First-principles data

With ωB97M-V//r2SCAN+rVV10, we obtain for the reaction N-H* + HfCl4 → N-HfCl3* + HCl at a full inhibitor layer of butanoic acid (bound by nPrCOOH + NH2* → C4H7O2* + NH3; 4.3 per nm²) on amorphous Si3N4 with 4.3 NH2 and 4.3 NH per nm² (1.16 nm² cell) (remark: not checked against measurements; from a constrained structure, not a true saddle; its edge-sharing tetrahedra may be unusually reactive; one patch of a glass that a learned potential made; the slab has a lower form; the true top may be higher) a ΔE_TS (vs. separated reactants) of 0.18 eV, an E_a from the adsorbed state of 1.60 eV and a transition-state destabilization by the inhibitor (positive if raised), inhibited minus uninhibited surface at their respective best sites of 1.51 eV. With detailed balance with unit sticking on rev-vdW-DF2, we obtain for C6H6 adsorbed on Si-terminated t-WSi2(112) (remark: this method missed its lab check on binding energies) a log10(k_d/s⁻¹) for desorption at 200 °C of 7.1, a log10(k_d/s⁻¹) for desorption at 300 °C of 8.8 and a log10(k_d/s⁻¹) for desorption at 400 °C of 10.0. With ωB97M-V with measured sublimation enthalpies and rev-vdW-DF2's formation energy of the solid, we obtain for the reaction Sc(acac)3(g) + 3 [Al(N(CH3)2)3]2(g) → Al3Sc(s) + 3 Al(N(CH3)2)2(acac)(g) + 12 CH3NCH2(g) + 6 H2(g) (acac: acetylacetonate) (remark: this method missed its lab check) an enthalpy of reaction at 298 K of 21.61 eV. Calculations on the Cl + As system (two neutral atoms in free space) (lowest electronic state found, head-on collision, by centre-of-mass energy) with scalar-relativistic ωB97M-V (remark: not checked against measurements) yield a minimum approach distance at an energy of 1 eV of 1.666 angstrom, a minimum approach distance at an energy of 3 eV of 1.600 angstrom, a minimum approach distance at an energy of 10 eV of 1.456 angstrom, a minimum approach distance at an energy of 30 eV of 1.261 angstrom, a minimum approach distance at an energy of 100 eV of 0.992 angstrom and a minimum approach distance at an energy of 300 eV of 0.735 angstrom. Calculations on an H atom (neighbours Ga at 1.59 Å (which has 4 O), In at 2.01 Å (5 O); nearest O at 2.37 and 2.54 Å) at an O vacancy holding one H (charge -1; as H on metal; the missing O was bonded to 3 In and 1 Ga; nearest metals Ga at 1.7 Å, In at 1.8 Å, In at 2.5 Å, Ga at 3.6 Å and Ga at 3.7 Å) in amorphous indium-gallium oxide (1:1 In:Ga) with LAK on r2SCAN geometries (remark: such values missed their lab check, which had only other elements; a learned potential made the glass; metals trap two of the electrons, and in HSE06 such forms are almost never as stable as charge +1) yield a ²H NMR quadrupolar coupling parameter C_Q of 0.078 MHz and a quadrupole asymmetry parameter η of 0.14. Calculations on a vacancy of Hf in amorphous Hf41Si11N48 (mean over sites) with DFT-r2SCAN (remark: not checked against measurements; a learned potential made the glass; sites were chosen for an easy hop of the host's atom) yield an E_vac^f (reference: elemental bulk Hf) of 2.71 eV. With rev-vdW-DF2//r2SCAN+rVV10, we obtain for the reaction SiH4(g) → SiH3* + H* (dissociative adsorption) at the two atoms of one dimer (bare Si and bare Si) on clean Si(001)-2×1 with a single As atom immediately beneath the site (2.36 nm² cell) (remark: r2SCAN+rVV10 missed its lab check on barriers) an activation barrier from the adsorbed state of 0.42 eV, a relative energy of the transition state (zero = separated reactants) of 0.06 eV, a reverse reaction barrier of 1.92 eV and an overall barrier height, largest energy difference between any state and a later, higher one of 0.42 eV. Calculations on a HfS2 bilayer with antiparallel layers shifting laterally from AbC AcB to AbC BaC stacking order (under a vertical pressure of 4 GPa, sites lettered from the bottom, anions in capitals) with DFT (LDA) (remark: not checked against measurements) yield a second-order 2D elastic constant C11 of a single sheet of 86.6 N/m and a second-order 2D elastic constant C12 of a single sheet of 15.0 N/m. Calculations on the reaction H* + H* → H2(g) (recombinative desorption) at neighbouring atoms of two dimers in one row (Si-H and Si-H) on otherwise clean silicon (001) surface with 2×1 periodicity and a single tin atom immediately below the reaction site (2.36 nm² cell) with transition-state theory on HSE06-D3(BJ)//r2SCAN+rVV10 (remark: r2SCAN+rVV10 missed its lab check on barriers) yield a decadic logarithm of the kinetic constant for passing over the barrier, k in s⁻¹, at 400 °C of -0.6, a decadic logarithm of the kinetic constant for passing over the barrier, k in s⁻¹, at 600 °C of 2.6, a decadic logarithm of the kinetic constant for passing over the barrier, k in s⁻¹, at 800 °C of 4.7 and a decadic logarithm of the kinetic constant for passing over the barrier, k in s⁻¹, at 1000 °C of 6.1. With transition-state theory on r2SCAN+rVV10, we obtain for the reaction SiMe3(NMe2) → SiMe3* + NMe2* (opening one of the surface's Si-O bonds; SiMe3(NMe2) = (dimethylamino)trimethylsilane) on α-cristobalite SiO2(101) surface with 4.9 Cl atoms per nm² (1.63 nm² cell, gas at 10 Pa) (remark: this method missed its lab check on sticking probabilities; the product can fall back, so it assumes a further step that takes 1 s; with estimated vibrations) a lg(r_net / s⁻¹) per site, competing pathways excluded, T = 150 °C of -41.7, a lg(r_net / s⁻¹) per site, competing pathways excluded, T = 250 °C of -36.8, a lg(r_net / s⁻¹) per site, competing pathways excluded, T = 350 °C of -33.5 and a lg(r_net / s⁻¹) per site, competing pathways excluded, T = 450 °C of -31.1. With r2SCAN+rVV10, we obtain for h-BN-like Al0.67Sc0.33N with 8.33% Y substitution on the cation sublattice, layers constrained to be planar (clamped to the wurtzite phase's (0001) plane at +2% biaxial strain, one quasi-random Al28Sc16Y4N48 cell) a mean Bader charge on Al atoms of 2.51 e, a mean Bader charge on Sc atoms of 1.86 e, a mean Bader charge on Y atoms of 1.93 e and a mean Bader charge on N atoms of -2.24 e. With scalar-relativistic r2SCAN, we obtain for an isolated pair of neutral Mn and Sn atoms (lowest electronic state found, head-on collision, by centre-of-mass energy) (remark: not checked against measurements) a minimum approach distance at an energy of 1 eV of 1.953 angstrom, a minimum approach distance at an energy of 3 eV of 1.845 angstrom, a minimum approach distance at an energy of 10 eV of 1.638 angstrom, a minimum approach distance at an energy of 30 eV of 1.396 angstrom, a minimum approach distance at an energy of 100 eV of 1.111 angstrom and a minimum approach distance at an energy of 300 eV of 0.850 angstrom.